| Compound | Space group | Theory | Result |
|---|---|---|---|
| Na2CoH5 | P4/mmm | r2SCAN shifted to the HSE06 gap | long-wavelength refractive index 1.77; electronic dielectric constant 3.15; n at 589 nm 1.82; zero-frequency electronic birefringence Δn(0) 0.021; optical anisotropy Δn (589 nm) 0.023; Abbe coefficient 20 |
| CsNbBr3Cl3 | R3m | r2SCAN+rVV10 shifted to the HSE06 gap | long-wavelength refractive index 2.01; electronic dielectric constant 4.03; n at 589 nm 2.21; zero-frequency electronic birefringence Δn(0) 0.016; optical anisotropy Δn (589 nm) 0.076; direct-transition absorption onset at α = 1 × 10⁴ cm⁻¹ 2.54 eV |
| Na5LaW4O16 | I4_1/a | r2SCAN shifted to the HSE06 gap | long-wavelength refractive index 1.82; electronic dielectric constant 3.30; n at 589 nm 1.85; zero-frequency electronic birefringence Δn(0) 0.004; optical anisotropy Δn (589 nm) 0.004; Abbe coefficient 39 |
| C11H12N2O3S | P-1 | r2SCAN+rVV10 shifted to the HSE06 gap | long-wavelength refractive index 1.81; electronic dielectric constant 3.26; n at 589 nm 1.86; zero-frequency electronic birefringence Δn(0) 0.216; optical anisotropy Δn (589 nm) 0.240; Abbe coefficient 22 |
| Ca2YVO6 | P2_1/c | r2SCAN shifted to the HSE06 gap | long-wavelength refractive index 2.24; electronic dielectric constant 5.03; n at 589 nm 2.38; zero-frequency electronic birefringence Δn(0) 0.027; optical anisotropy Δn (589 nm) 0.038; Abbe coefficient 11 |
| C10H8N4I4 | P-1 | r2SCAN+rVV10 shifted to the HSE06 gap | long-wavelength refractive index 2.18; electronic dielectric constant 4.76; n at 589 nm 2.50; zero-frequency electronic birefringence Δn(0) 1.086; optical anisotropy Δn (589 nm) 1.627; direct-transition absorption onset at α = 1 × 10⁴ cm⁻¹ 1.99 eV |
| HfNF | Pmmn | r2SCAN+rVV10 shifted to the HSE06 gap | long-wavelength refractive index 2.23; electronic dielectric constant 4.99; n at 589 nm 2.32; zero-frequency electronic birefringence Δn(0) 0.471; optical anisotropy Δn (589 nm) 0.547; Abbe coefficient 20 |
| CoFe2(AsO4)2(OH)2·4H2O | P21/c | r2SCAN+U shifted to the HSE06 gap | long-wavelength refractive index 1.77; electronic dielectric constant 3.13; n at 589 nm 1.81; zero-frequency electronic birefringence Δn(0) 0.016; optical anisotropy Δn (589 nm) 0.021; Abbe coefficient 21 |
| C14H12CuN6O2S2 | P-1 | r2SCAN+rVV10 shifted to the HSE06 gap | long-wavelength refractive index 1.78; electronic dielectric constant 3.18; n at 589 nm 1.83; zero-frequency electronic birefringence Δn(0) 0.455; optical anisotropy Δn (589 nm) 0.483; Abbe coefficient 24 |
| Cs2ZnTiS4 | Fddd | r2SCAN+rVV10 shifted to the HSE06 gap | long-wavelength refractive index 2.05; electronic dielectric constant 4.18; n at 589 nm 2.14; zero-frequency electronic birefringence Δn(0) 0.123; optical anisotropy Δn (589 nm) 0.152; Abbe coefficient 15 |
| K2Mo2O5(SeO3)2 | Pnma | r2SCAN shifted to the HSE06 gap | long-wavelength refractive index 1.99; electronic dielectric constant 3.96; n at 589 nm 2.06; zero-frequency electronic birefringence Δn(0) 0.139; optical anisotropy Δn (589 nm) 0.153; Abbe coefficient 21 |
| AcIF2 | P-3m1 | r2SCAN+rVV10 shifted to the HSE06 gap | long-wavelength refractive index 1.89; electronic dielectric constant 3.57; n at 589 nm 1.93; zero-frequency electronic birefringence Δn(0) 0.018; optical anisotropy Δn (589 nm) 0.017; Abbe coefficient 32 |